crystal	case	theory	remark	reverse activation barrier from the separately adsorbed products [eV]
the reaction HF* → F* + H* on Mo(110) precovered with 7.1 F per nm²	1.12 nm² cell	optB88-vdW//rev-vdW-DF2	the same calculation in rev-vdW-DF2 missed its lab check on clean surfaces' barriers; the layer rearranges into a higher form than its reference, and a lower one may exist	1.67